Simulation summary

PBEsol run on Cr7Ga3 (#12), under uniaxial strain of +4.5% in the [010] direction (remark: doubtful) finished: d_max from Cr to its first coordination shell = 3.060 Å, ⟨ε_⊥⟩ = -1.030 %
r2SCAN run on CrCo2 (#63), -2% (001) biaxial strain finished: d_max from Cr to its first coordination shell = 2.433 Å, perpendicular strain ε_⊥ along the (001) normal = 1.175 %
r²SCAN+rVV10 run on C3H6CrN2O6 (#11), -1.5% (001) biaxial strain finished: d_max from Cr to its first coordination shell = 1.561 Å
r2SCAN run on Sc2Cr2CSi2 (#12), under uniaxial strain of +3% in the [001] direction finished: d_max from Cr to its first coordination shell = 1.880 Å, ⟨ε_⊥⟩ = -0.885 %